DFT results

Formula, Space group, Functional, Remark, Energy of mixing from In3Ga3Sb2P4 and In3Ga3Sb2As4 in the Cm structure [meV/atom]
In3Ga3Sb2As2P2, #8, MS1, doubtful: it includes the strain energy of another functional's geometry, -1.853